First-principles data

r2SCAN+rVV10 run on a-HfO₂ with an OH site density of 6.7 sites/nm², reaction [C2H2N3]* + HfCp(NMe2)3 → NMe2* + [C2H2N3]Hf(C5H5)(NMe2)2* (HfCp(NMe2)3 = (cyclopentadienyl)tris(dimethylamido)hafnium) at a full inhibitor layer of 1,2,4-triazole (bound by triazole + OH* → C2H2N3* + H2O; 4.2 per nm²), less one molecule per cell,, slab cell with a surface area of 1.19 nm² (remark: not checked against measurements; an unconfirmed saddle; one patch of a glass that a learned potential made) finished: transition-state energy (relative to the separated reactants) = 0.42 eV, activation barrier (from the adsorbed state) = 1.43 eV